Calculated properties

IrAl3 (space group Pnma), Si substituting for Al (site 1 of 2), 1 in 24
functional: MACE-MPA-0 (machine-learned potential)
substitution energy: 0.60 eV

K2Li2SnTe4, slab cut parallel to the (110) plane, approximately 9 Å thick, indexed in the unit cell of the ordered structure
functional: TM
ionization potential: 5.60 eV

Cs2RbAlCl6 (space group Fm-3m)
functional: hybrid DFT (HSE06)
calculated widest gap in the density of states around EF: 5.990 eV
calculated HOMO-LUMO energy gap ΔEHL: 5.990 eV

Cs2CuBrCl6 (space group I4/mmm)
functional: MN12-SX
calculated widest gap in the density of states around EF: 1.837 eV
calculated HOMO-LUMO energy gap ΔEHL: 1.429 eV

Sc2MnRh3 (space group Cmmm), (100) surface, 6.5 Å film
functional: DFT (PBEsol)
surface energy per unit area: 2.01 J m⁻²

Ga2SnI6 (space group R3)
functional: rVV10
minimum optical phonon frequency ω_min at the Γ point (imaginary modes negative): 27.50 1/cm

SrGeP2O8 (space group C2/c), neutral hydrogen interstitial (H_{i}), 48-site supercell
functional: MS-B86bl
total magnetization of the cell: 1 μB
maximum spin magnetic moment on a single atom: 0.436 μB

(001)-oriented Mg2La8In surface (space group C2/m), thickness t = 15.2 Å
functional: DFT (r2SCAN)
density of states N(E) averaged over approximately EF ± 0.2 eV: 1.108 states/eV per atom

(101)-oriented ReCr2O6 surface (space group P4_2/mnm), thickness t = 8.0 Å
functional: DFT (r2SCAN)
conduction band minimum below the vacuum level: 4.14 eV

Nb5Mo (space group P4/mmm), (110) surface, 4.6 Å film
functional: HISS
workfunction: 4.54 eV

(11-20)-oriented Ti2AgCu3 surface (space group P3m1), thickness t = 4.0 Å
functional: EAM (force field)
surface energy per unit area: 1.56 J m⁻²

(100)-oriented Ca2CdBi2 surface (space group Cmc2_1), thickness t = 9.5 Å
functional: hybrid DFT (HSE06)
mean distance to the closest neighbouring atom: 3.008 angstrom
height difference between the highest and lowest nuclei in the film: 7.825 angstrom
shortest interatomic contact: 2.872 angstrom